1. ZnSe, doped with 10^18 cm⁻³ N, grown at 800 °C with anion share 0 and 10^0 bar of hydrogen, annealed at 800 °C: VASP (PBEsol) log₁₀ of the valence-band hole concentration in cm⁻³ 17.76, acceptor level above the valence band maximum 0.0820 eV, supersaturation expressed as a chemical potential difference -0.280 eV
2. WSe2 with 40% MoSe2, doped with 10^19.47 cm⁻³ Nb, grown at 1100 °C with anion share 0.6: VASP (PBEsol) log₁₀ of the valence-band hole concentration in cm⁻³ 19.17, log10 concentration at the solubility limit (at./cm³) 21.21, supersaturation expressed as a chemical potential difference -0.980 eV
3. CuAlS<sub>2</sub> containing 10^19.58 Be atoms/cm³, grown at 680 °C, anion richness 1 (0 = anion-poor, 1 = anion-rich) and copper share 0.95: VASP (PBEsol with hybrid band edges) log₁₀ of the valence-band hole concentration in cm⁻³ 12.63, log₁₀ of the concentration of compensating charges in cm⁻³ 19.28, supersaturation expressed as a chemical potential difference -0.00307 eV
4. GaP, doped with 10^17.1 cm⁻³ Be, grown at 750 °C with anion share 0.69: our DFT code (r2SCAN) log₁₀ of the valence-band hole concentration in cm⁻³ 17.07, supersaturation expressed as a chemical potential difference -0.907 eV
5. GaSb with 10^17.4 beryllium dopant atoms per cubic centimetre, synthesized at 600 °C with the anion share set to 0.5: VASP (PBEsol) log₁₀ of the valence-band hole concentration in cm⁻³ 19.39, log₁₀ of the concentration of compensating charges in cm⁻³ 14.08, supersaturation expressed as a chemical potential difference -0.736 eV
6. cubic BN, doped with 10^19.1 cm⁻³ Be, grown at 1700 °C with anion share 1: our DFT code (r2SCAN) log₁₀ of the valence-band hole concentration in cm⁻³ 18.45, acceptor level above the valence band maximum 0.174 eV, supersaturation expressed as a chemical potential difference -0.548 eV
7. GaSb, doped with 10^18.55 cm⁻³ Zn, grown at 700 °C with anion share 0.7: VASP (PBEsol with hybrid band edges) log₁₀ of the valence-band hole concentration in cm⁻³ 18.65, log₁₀ of the concentration of compensating charges in cm⁻³ 15.51, supersaturation expressed as a chemical potential difference -0.817 eV
8. CuI with 10^16 zinc dopant atoms per cubic centimetre, synthesized at 350 °C with the anion share set to 0.69: VASP (PBEsol with hybrid band edges) log₁₀ of the valence-band hole concentration in cm⁻³ 19.05, acceptor level above the valence band maximum 0.150 eV
9. 10^20.35 cm⁻³ Ga-doped Ge after growth at 400 °C in 10^−1 bar of hydrogen followed by an anneal at 300 °C: VASP (PBEsol with hybrid band edges) log₁₀ of the valence-band hole concentration in cm⁻³ 20.35
10. BP, doped with 10^19.05 cm⁻³ Be, grown at 1100 °C with anion share 1: VASP (PBEsol) log₁₀ of the valence-band hole concentration in cm⁻³ 18.97, log₁₀ of the concentration of compensating charges in cm⁻³ 15.46, log10 concentration at the solubility limit (at./cm³) 18.76, supersaturation expressed as a chemical potential difference 0.112 eV
11. GaAs with 10^18.5 zinc dopant atoms per cubic centimetre, synthesized at 800 °C with the anion share set to 0: VASP (PBEsol) log₁₀ of the valence-band hole concentration in cm⁻³ 18.50, acceptor level above the valence band maximum 0.0212 eV, supersaturation expressed as a chemical potential difference -0.600 eV
12. ZnTe, doped with 10^18.3 cm⁻³ Li, grown at 1000 °C with anion share 1: VASP (PBEsol with hybrid band edges) log₁₀ of the valence-band hole concentration in cm⁻³ 18.19, log10 concentration at the solubility limit (at./cm³) 21.08, supersaturation expressed as a chemical potential difference -0.649 eV
13. 4H-SiC, doped with 10^18.9 cm⁻³ Al, grown at 2100 °C with anion share 1: our DFT code (r2SCAN) log₁₀ of the valence-band hole concentration in cm⁻³ 18.16, acceptor level above the valence band maximum 0.160 eV, supersaturation expressed as a chemical potential difference -1.42 eV
14. SnSe–SnS alloy (30% SnS) doped with Na to 10^19.83 cm⁻³ and grown at 700 °C at anion share 1: VASP (PBEsol with hybrid band edges) log₁₀ of the valence-band hole concentration in cm⁻³ 19.96, log₁₀ of the concentration of compensating charges in cm⁻³ 15.83, log10 concentration at the solubility limit (at./cm³) 20.47, supersaturation expressed as a chemical potential difference -0.275 eV
15. zinc-doped InP with a dopant concentration of 10^19.3 cm⁻³, annealed at 550 °C after growth at 720 °C, an anion share of 0.9 and a hydrogen partial pressure of 10^−1 bar: our DFT code (r2SCAN) log₁₀ of the valence-band hole concentration in cm⁻³ 19.30, acceptor level above the valence band maximum 0.0331 eV, log₁₀ of the concentration of compensating charges in cm⁻³ 16.05, supersaturation expressed as a chemical potential difference 0.296 eV
16. Al-doped 4H-SiC (10^17.5 cm⁻³) grown at 1880 °C with an anion share of 1: our DFT code (r2SCAN) log₁₀ of the valence-band hole concentration in cm⁻³ 17.09, log₁₀ of the concentration of compensating charges in cm⁻³ 12.27, log10 concentration at the solubility limit (at./cm³) 20.35, supersaturation expressed as a chemical potential difference -1.89 eV
17. WS<sub>2</sub> with 10^19.6 tantalum dopant atoms per cubic centimetre, synthesized at 600 °C with the anion share set to 0: our DFT code (r2SCAN) log₁₀ of the valence-band hole concentration in cm⁻³ 19.17, acceptor level above the valence band maximum 0.110 eV, supersaturation expressed as a chemical potential difference -0.405 eV
18. CuInSe<sub>2</sub> containing 10^18 P atoms/cm³, grown at 600 °C, anion richness 0.9 (0 = anion-poor, 1 = anion-rich) and copper share 0.8: our DFT code (r2SCAN) log₁₀ of the valence-band hole concentration in cm⁻³ 20.98, acceptor level above the valence band maximum 0.0386 eV, supersaturation expressed as a chemical potential difference 0.393 eV
19. MoTe2, doped with 10^19.5 cm⁻³ Nb, grown at 800 °C with anion share 0.8: VASP (PBEsol with hybrid band edges) log₁₀ of the valence-band hole concentration in cm⁻³ 18.91, acceptor level above the valence band maximum 0.110 eV, supersaturation expressed as a chemical potential difference -0.564 eV
20. GaAs with 10^18.05 zinc dopant atoms per cubic centimetre, synthesized at 700 °C with the anion share set to 0.9: VASP (PBEsol with hybrid band edges) log₁₀ of the valence-band hole concentration in cm⁻³ 17.98, log10 concentration at the solubility limit (at./cm³) 19.87, supersaturation expressed as a chemical potential difference -0.720 eV
21. beryllium-doped BP with a dopant concentration of 10^18 cm⁻³, annealed at 575 °C after growth at 1100 °C, an anion share of 0.35 and a hydrogen partial pressure of 10^−3 bar: VASP (PBEsol) log₁₀ of the valence-band hole concentration in cm⁻³ 17.83, acceptor level above the valence band maximum 0.0710 eV, supersaturation expressed as a chemical potential difference -0.655 eV
22. calcium-doped CuScO<sub>2</sub> with a dopant concentration of 10^18.1 cm⁻³, annealed at 600 °C after growth at 650 °C, an anion share of 0.2, a copper share of 0.5 and a hydrogen partial pressure of 10^−1.5 bar: HSE06 defect energies in mass-action equilibrium (remark: hydrogen from H2 or its compound with the anion, whichever gives it the lower chemical potential) log₁₀ of the valence-band hole concentration in cm⁻³ 17.28
23. GaSb, doped with 10^19 cm⁻³ Cd, grown at 525 °C with anion share 0.91: VASP (PBEsol) log₁₀ of the valence-band hole concentration in cm⁻³ 19.08, acceptor level above the valence band maximum 0.0115 eV, log₁₀ of the concentration of compensating charges in cm⁻³ 12.77, log10 concentration at the solubility limit (at./cm³) 20.33, supersaturation expressed as a chemical potential difference -0.497 eV
24. zinc-doped AlSb with a dopant concentration of 10^19.35 cm⁻³, annealed at 400 °C after growth at 500 °C, an anion share of 0.6 and a hydrogen partial pressure of 10^−1 bar: VASP (PBEsol with hybrid band edges) log₁₀ of the valence-band hole concentration in cm⁻³ 19.32, log₁₀ of the concentration of compensating charges in cm⁻³ 17.75, supersaturation expressed as a chemical potential difference 0.0860 eV
25. InAs with 10^16.6 magnesium dopant atoms per cubic centimetre, synthesized at 700 °C with the anion share set to 0.5: VASP (PBEsol with hybrid band edges) log₁₀ of the valence-band hole concentration in cm⁻³ 14.20, log10 concentration at the solubility limit (at./cm³) 19.86, supersaturation expressed as a chemical potential difference -0.625 eV
26. CuGaSe<sub>2</sub> containing 10^16 Be atoms/cm³, grown at 950 °C, anion richness 1 (0 = anion-poor, 1 = anion-rich) and copper share 0.88: VASP (PBEsol with hybrid band edges) log₁₀ of the valence-band hole concentration in cm⁻³ 18.53, log₁₀ of the concentration of compensating charges in cm⁻³ 20.64, supersaturation expressed as a chemical potential difference -1.25 eV
27. solid solution of 36 mol% MgTe in ZnTe, P-doped at a level of 10^18.5 cm⁻³, grown under hydrogen (10^−1 bar, 750 °C, anion share 0.6) and thermally annealed at 450 °C: VASP (PBEsol with hybrid band edges) log₁₀ of the valence-band hole concentration in cm⁻³ 17.26, supersaturation expressed as a chemical potential difference 0.264 eV
28. ZnTe–CdTe alloy (10% CdTe) doped with As to 10^19.3 cm⁻³ and grown at 1000 °C at anion share 0.2: our DFT code (r2SCAN) log₁₀ of the valence-band hole concentration in cm⁻³ 19.30, log₁₀ of the concentration of compensating charges in cm⁻³ 14.48
29. GaP–GaAs alloy (40% GaAs) doped with Be to 10^18.8 cm⁻³ and grown at 900 °C at anion share 0.4: VASP (PBEsol) log₁₀ of the valence-band hole concentration in cm⁻³ 18.80, log10 concentration at the solubility limit (at./cm³) 20.55, supersaturation expressed as a chemical potential difference -0.789 eV
30. GaAs with 10^17 tin dopant atoms per cubic centimetre, synthesized at 600 °C with the anion share set to 0: our DFT code (r2SCAN) log₁₀ of the valence-band hole concentration in cm⁻³ 16.87, acceptor level above the valence band maximum 0.0916 eV, supersaturation expressed as a chemical potential difference -0.298 eV
31. MoS<sub>2</sub>–WS<sub>2</sub> alloy (15% WS<sub>2</sub>) doped with Zr to 10^19.7 cm⁻³ and grown at 650 °C at anion share 0.7: VASP (PBEsol with hybrid band edges) log₁₀ of the valence-band hole concentration in cm⁻³ 15.62, log₁₀ of the concentration of compensating charges in cm⁻³ 19.25, log10 concentration at the solubility limit (at./cm³) 15.05, supersaturation expressed as a chemical potential difference 1.30 eV
32. Al/Sn co-doped 4H-SiC (N_Al = 10^17.55 cm⁻³, N_Sn = 10^16.2 cm⁻³, T<sub>growth</sub> = 1500 °C, anion share = 0.8): VASP (PBEsol with hybrid band edges) log₁₀ of the valence-band hole concentration in cm⁻³ 15.59, log₁₀ of the concentration of compensating charges in cm⁻³ 12.58, supersaturation expressed as a chemical potential difference 0.238 eV